[DFT-r2SCAN] In3GaTe4 (Cmmm), neutral Te_Ga, 32 atoms per supercell: density of states within about 0.4 eV of the Fermi level = 0.407 states/eV per atom
[DFT-r2SCAN] In5AlN3As3 (Cm): density of states within about 0.4 eV of the Fermi level = 0.048 states/eV per atom
[vdW-DF3-opt2] Hf6InAl (P4/mmm): density of states within about 0.4 eV of the Fermi level = 0.831 states/eV per atom
[r2SCAN+rVV10] Heusler TaCo2Al, Bi_Ta, substitution level 1/8: density of states within about 0.4 eV of the Fermi level = 0.225 states/eV per atom, spin polarisation near the Fermi level = 95.88 %, net spin moment of the cell = 16 μB, largest spin moment on one atom = 1.237 μB
[HISS] Pt7Cu (Fm-3m), Mg_Pt (next to 2 Cu and 10 Pt), substitution level 1/28: density of states within about 0.4 eV of the Fermi level = 0.679 states/eV per atom
[DFT-PBEsol] Ti6IrPd (Pm-3), Ag substituting for Ir, 1 in 4: density of states within about 0.4 eV of the Fermi level = 1.324 states/eV per atom
[optB88-vdW] Nb14WZn (P4/mmm): density of states within about 0.4 eV of the Fermi level = 1.066 states/eV per atom
[LAK] ScTiRu6B (F-43m): density of states within about 0.4 eV of the Fermi level = 1.099 states/eV per atom
[DFT-r2SCAN] NbNiB (P-62m), Co substituting for Ni, 1 in 9: density of states within about 0.4 eV of the Fermi level = 0.498 states/eV per atom, spin polarisation near the Fermi level = -3.16 %, net spin moment of the cell = 1.635 μB, largest spin moment on one atom = 1.348 μB
[DFT-PBEsol] Ti5Ge3 (P-31m), Bi substituting for Ge, 1 in 18: density of states within about 0.4 eV of the Fermi level = 0.767 states/eV per atom
[optB88-vdW] δ1-molybdenum mononitride: density of states within about 0.4 eV of the Fermi level = 0.573 states/eV per atom
[HSEsol] TaWSi (Pnma), neutral Va_Si, 24 atoms per supercell: density of states within about 0.4 eV of the Fermi level = 0.429 states/eV per atom
[TASK] ZrTiSe3Te (P3m1), Hf substituting for Ti, 1 in 4 (remark: doubtful): density of states within about 0.4 eV of the Fermi level = 0.204 states/eV per atom
[DFT-r2SCAN] NiAs-type aluminum phosphide (P6_3/mmc), S_P, substitution level 1/24: density of states within about 0.4 eV of the Fermi level = 0.087 states/eV per atom
[DFT-PBEsol] Fe2CrO5 (C2/c), neutral Va_O (next to 1 Cr and 3 Fe), 48 atoms per supercell: density of states within about 0.4 eV of the Fermi level = 0.711 states/eV per atom, spin polarisation near the Fermi level = 1.29 %, net spin moment of the cell = 0.104 μB, largest spin moment on one atom = 2.044 μB
[rev-vdW-DF2+SOC] AgP2VS6, free-standing 2D crystal (remark: not the ground state): density of states within about 0.4 eV of the Fermi level = 0.305 states/eV per atom, largest spin moment on one atom = 1.285 μB, largest orbital moment on one atom, in size = 0.021 μB
[rev-vdW-DF2] Nb4AlGeC2 (P-6m2), neutral Ar_i, 32 atoms per supercell: density of states within about 0.4 eV of the Fermi level = 0.448 states/eV per atom
[DFT-PBEsol] PdAl (P213): density of states within about 0.4 eV of the Fermi level = 0.267 states/eV per atom
[DFT-PBEsol] Zr4CoP (P4/mcc), Rh substituting for Co, 1 in 4: density of states within about 0.4 eV of the Fermi level = 0.973 states/eV per atom
[DFT-PBEsol] Ti3Se4 (P63/m), Ga substituting for Ti, 5.56% Ga: density of states within about 0.4 eV of the Fermi level = 0.605 states/eV per atom
[DFT-PBEsol] MgAgSn (F-43m), neutral Sn-on-Ag antisite, 24-atom cell: density of states within about 0.4 eV of the Fermi level = 0.309 states/eV per atom
[DFT-r2SCAN] Ba2SrPd9 (C2/m) (remark: doubtful: the average over energy may be far from the value at the Fermi level itself, and can even change the other way): density of states within about 0.4 eV of the Fermi level = 0.641 states/eV per atom
[r2SCAN+SOC] TaMo2 (P-3m1), neutral Va_Mo (next to 8 Mo), 36 atoms per supercell: density of states within about 0.4 eV of the Fermi level = 0.625 states/eV per atom
[DFT-PBEsol] NbAu2 (P6/mmm), Co_Nb, substitution level 1/9: density of states within about 0.4 eV of the Fermi level = 0.486 states/eV per atom, spin polarisation near the Fermi level = -12.30 %, largest spin moment on one atom = 1.725 μB